Simulation summary

carbon at the Σ9 (114)[1$\bar{1}$0] symmetric tilt grain boundary in bcc tungsten, one impurity atom per 0.85 nm² by r²SCAN (remark: only its sign was checked against measurements) → Rice-Wang embrittlement energy per solute atom, signed negative for embrittlers and positive for cohesion enhancers, solute at its lowest-energy site on either fracture surface 0.02 eV, Δ(2γ_int), solute at its most stable site on either fracture surface 0.00 J/m^2
H interstitial in the (211) twin boundary of MoSi$_2$ with the C11b structure, one impurity atom per 0.85 nm² by RPBE (remark: not checked against measurements) → change in Griffith work of interfacial separation per solute atom (Rice-Wang, negative if embrittling), solute kept at the site where cleavage finds it -0.89 eV
substitutional Cu on the Al site at the Σ5 (210)[001] symmetric tilt grain boundary in L1₂-ordered Al$_3$Sc, one impurity atom per 1.12 nm² by RPBE (remark: not checked against measurements) → Rice-Wang embrittlement energy per solute atom, signed negative for embrittlers and positive for cohesion enhancers, solute at its lowest-energy site on either fracture surface 0.54 eV
manganese at the coincidence-lattice interface between Cu(111) and the C-terminated ($\bar{1}$$\bar{1}$$\bar{1}$) face of cubic 3C-SiC, 1 solute per 0.72 nm², 13:9 surface unit cell match, twist angle 13.9°, SiC strain -1.4% and -1.4% by RPBE (remark: the same calculation in r2SCAN missed its lab check; an idealized interface, with no sites tried inside the SiC; includes a transfer of charge that parted faces wouldn't have) → solute-induced change in the work of separation per solute atom in the Rice-Wang model, solute on the SiC side after fracture (negative = embrittling) -0.54 eV